DFT results

2H-MoTe<sub>2</sub>, +3% shear strain between [1-100] and [0001] by HSE06 => calculated energy band gap 1.2 eV [measured: unstrained MoTe2 (2H, P63/mmc): band gap = 1.0 eV (bulk, indirect)]
tetragonal YSc<sub>2</sub>InN<sub>4</sub> in I4/mmm, No. 139, +1% uniaxial strain along [110] by TASK => calculated energy band gap 1.5 eV
Y2ZrP3 in I4/mmm, +1% biaxial strain in the (001) plane by HSE06 => calculated energy band gap 0.0 eV
orthorhombic K<sub>2</sub>PtS<sub>2</sub> in Immm, No. 71 by CAM-B3LYP => calculated energy band gap 5.5 eV